PBEsol+DMFT at 600 K, paramagnetic predicts that ilmenite CoMnO3 has a largest instantaneous local magnetic moment along one axis from DMFT of 3.14 Bohr magnetons, a max. long-lived local moment mz (DMFT, PM phase) of 2.96 Bohr magnetons and an energy gap from paramagnetic DMFT of 2.2 eV.